## VTiP₄O₁₄ [P1, No. 1], +2% biaxial strain in (001), no Poisson relaxation
PBE results
net magnetic moment μ: 0.1 μB/atom

## AlInCu₂Fe₂ [P6̄m2, No. 187]
PBE results
net magnetic moment μ: 0.8 μB/atom

## VSeS [P6̄m2, No. 187]
optB86b-vdW results
net magnetic moment μ: 0.3 μB/atom

## GaMnF₅ [Cmcm, No. 63]
r2SCAN results
net magnetic moment μ: 0.0 μB/atom